DFT results

According to LAK on r²SCAN geometries, a hydroxyl's O at an O vacancy holding two H (charge +2) in amorphous form of InGaZnO4 (remark: such values missed their lab check; a learned potential made the glass; some sites aren't minima in HSE06; some sites include a lasting rearrangement of the glass) has a ¹⁷O C_Q magnitude (mean of 15 sites) of 5.63 MHz, a min abs(C_Q) of ¹⁷O over 15 sites of 3.67 MHz, a largest absolute ¹⁷O quadrupole coupling constant C_Q among 15 sites of 7.75 MHz, a 1σ spread in the magnitude of C_Q(¹⁷O) across 15 sites of 0.99 MHz, an average absolute ¹⁷O quadrupole coupling constant C_Q for the 4 sites where O is bonded to 1 In and 1 Ga of 5.15 MHz and a size of the quadrupole coupling C_Q of ¹⁷O (mean over the 3 sites where it's bonded to 1 In, 1 Ga and 1 Zn) of 5.73 MHz.